Simulation summary

crystal	space group	case	method	remark	result	measured
Na2HgSn	F-43m, No. 216	-	PBE	doubtful: it includes the strain energy of another functional's geometry	enthalpy of formation -0.2 eV per atom	-
NiS	P-3m1	Cl substituting for S, 1 in 18	PBE	-	ΔE_sub 0.3 eV	-
A15 Ta3Sn	-	point defect V_{Sn}^×, 32-atom cell	LDA	doubtful: the average over energy may be far from the value at the Fermi level itself, and can even change the other way	electronic DOS in a window of about ±0.4 eV centered on the Fermi energy 1.045 states/eV per atom	-
(10-10)-oriented wurtzite AlN surface	-	13.6 Å film	r2SCAN	-	valence band maximum below the vacuum level 5.9 eV	AlN (P63mc): ionisation energy = 9.5 eV (air-exposed epitaxial film, unchanged after sputter and anneal, synchrotron ARUPS)